DFT results

orthorhombic Ce-Ni-Sn compound CeNiSn (space group Pnma) was studied in r2SCAN meta-GGA, where its density equals 8.13 g/cm^3, its ΔE vs. competing phases equals 27 meV per atom, its cohesive energy equals 4.59 eV atom⁻¹ and its electronic DOS g(EF) equals 1.05 per eV per atom. hexagonal lithium rhenium nitride (LiReN2) (space group P63/mmc) was studied in r2SCAN meta-GGA, where its computed smallest direct band-gap energy Eg,dir equals 2.45 eV. PbEu2I6 (space group P42/m) was studied in r2SCAN meta-GGA, where its ΔHf equals -1.5 eV atom⁻¹. Within DFT (PBE), trigonal thallium molybdenum oxide (Tl2MoO4) (space group P-3m1) is found to have a ΔHf of -1.6 eV atom⁻¹. monoclinic Mn(AsF6)F2 (space group C2/m) was studied in r²SCAN+U, where its V/N equals 13 Å³ per atom. BaLaMn2O6 (space group P4/mmm) was studied in r2SCAN meta-GGA, where its largest local moment equals 2.99 Bohr magnetons, its Js equals 0.69 T, its spin polarization ratio at the Fermi energy (absolute value) equals 100 % and its energy of the lowest non-ferromagnetic order relative to the ferromagnetic state equals 22 meV per magnetic atom. In the lab, it shows a saturation moment per atom of 0.6 μB (A-site ordered perovskite, tetragonal, in 5 T field, magnetization). Within HSE06 hybrid DFT, orthorhombic lanthanum nickel oxide (La4Ni3O9) (space group Immm) is found to have a computed band gap of 1.2 eV. Within r²SCAN+rVV10, TiTeI (space group P63mc) is found to have a V/N of 29 Å³ per atom.